Calculated properties

[DFT (r2SCAN)] beta-trisilicon tetranitride in P63/m, point defect Ti_Si, neutral charge state: distance of the titanium atom from its nominal lattice position = 0.08 Å
[rev-vdW-DF2] the reaction CH2OH* → HCHO* + H* on Si/Ti-terminated C54-TiSi2(131) (axes a < b < c): TS O···H distance (bond cleavage) = 1.35 Å, transition-state imaginary-mode wavenumber with immobile slab atoms, sign dropped = 1089 cm-1, transition-state net Bader charge of the adsorbate = -1.06 e, ZPE difference between transition state and initial state = -0.17 eV
[r2SCAN (VASP)] gallium monoarsenide in F-43m, Na occupying an interstitial site at an APB on the (110) plane, after in-plane rigid-body translation from the ideal configuration, in the +1 charge state: Bader charge of Na at the lowest-energy site in the fault = 0.8 e, distance from Na to its nearest Ga neighbour at the most energetically favourable site in the fault = 2.617 Å, Bader charge on Na in the bulk-like region far from the fault = 0.8 e, d_min(Na–Ga) far from the fault = 2.644 Å
[r2SCAN+rVV10] ZrO2 in the tetragonal P42/nmc structure with Sc replacing 12.5% of the cations, charge-balanced by vacancies on 3.12% of the O sites, fully relaxed, single Zr28Sc4O62 SQS: Sc effective coordination number = 6.3, mean bond length around Sc = 2.153 Å, Zr effective coordination number = 6.9, mean bond length around Zr = 2.159 Å, O effective coordination number = 3.5, mean bond length around O = 2.159 Å
[DFT (r2SCAN)] disilicon dinitride oxide in Cmc21, diffusion of interstitial titanium, path: the lowest for long-range travel along one line, charge +2 (remark: not checked against measurements): migration barrier = 0.90 eV
[DFT (r2SCAN)] amorphous In-Zn oxide (In:Zn = 1:2), Zn atom (bonded to 4 O at 1.93 to 1.95 Å), defect-free, quenched sample 1 (remark: such values missed their lab check; a learned potential made the glass; the sign means little, as η is near 1): QCC C_Q for Zn-67 = 17.4 MHz, η (EFG) = 0.94
[DFT-PBEsol] polar orthorhombic (Pca21) HfO2, clamped to the polar phase's (111) plane at -3% biaxial strain, in its own lowest orientation (remark: not checked against measurements): shortest pseudocubic lattice parameter = 4.973 Å, pseudocubic lattice parameter b_pc, with a_pc ≤ b_pc ≤ c_pc = 4.989 Å, longest pseudocubic axis = 5.159 Å
[transition-state theory on rev-vdW-DF2//r2SCAN+rVV10] H-passivated Si(100)-2×1 with each dimer atom bonded to one H, reaction Si-H* + Ru(dmpd)2 → Si-Ru(dmpd)* + Hdmpd (with further changes of bonds; Ru(dmpd)2 = bis(2,4-dimethylpentadienyl)ruthenium), surface cell area 1.18 nm², p = 10 Pa (remark: this method missed its lab check on sticking probabilities; a lower path may exist; crowded by its periodic images; the saddle may be that of another motion; with estimated vibrations): Arrhenius activation energy at 250 °C, relative to the adsorbed state = 1.30 eV, log10(k/s⁻¹) from the adsorbed state at 250 °C = -2.6, log k_b (base 10, backward reaction, s⁻¹) at 250 °C = 1.4, log10 of the probability of reaction per gas-surface collision at 250 °C = -15.5
[rev-vdW-DF2] reaction Ir(EtCp)(CO)2* + H* → Ir(CO)2* + EtCpH* on Ir(111), EtCpH: 1-ethylcyclopentadiene (remark: this method puts whole depositions too far uphill): surface reaction energy ΔE, each adsorbate in its own cell = 0.17 eV
[DFT (r2SCAN)] asymmetric 95° (-1 -1 0)/(-1 0 1) bicrystal boundary in TiSi (FeB prototype) (remark: not checked against measurements; may depend on the cell's size): specific grain boundary energy = 1.62 J m⁻²
[PBE0-D3(BJ)//ωB97X-D3(BJ)] dissociative electron attachment to gas-phase CF3OCF=CF2 forming CF3OCCF2⁻ + F, parent molecule: perfluoro(methyl vinyl ether) (remark: not checked against measurements): thermochemical reaction threshold ΔE(0 K) = 2.61 eV
[ωB97X-D3(BJ)] gaseous ZrO(OH)2, name: dihydroxooxozirconium: shortest centre–ligand Zr–O bond distance = 1.748 Å, longest Zr–O distance from the central atom to a ligand = 1.977 Å, narrowest O–Zr–O angle = 116 °, widest O–Zr–O angle = 120 °